Simulation summary

As measured, the (110) surface of GaAs (F-43m) has a surface energy of 0.86 J/m² (zinc-blende, (110) face). When a zinc blende GaAs(110) slab (4.0 Å thick) is calculated with DFT-PBEsol, the surface energy is 0.56 J/m².
We ran r2SCAN+rVV10 on a Fe₃CoPdNi(010) slab (space group Amm2, no. 38) (3.7 Å thick) (remark: doubtful: it includes the strain energy of another functional's geometry) and found that its surface energy is 2.44 J/m².
When a tetragonal WSi₂(101) slab (9.0 Å thick) is calculated with AM05 (remark: doubtful: it includes the strain energy of another functional's geometry), the surface energy is 2.55 J/m².
We ran DFT-PBEsol on an In₂AlAs₃(010) slab (space group Imm2, no. 44) (12.6 Å thick) and found that its surface energy is 0.57 J/m².